Calculated properties

ordered Sn₀.₂₅Ge₀.₂₅Si₀.₅O₂ (P1, #1); r²SCAN (remark: doubtful: it includes the strain energy of another functional's geometry); energy of mixing from GeSiO4 and SnSiO4 in the C2 structure -0.357 meV/atom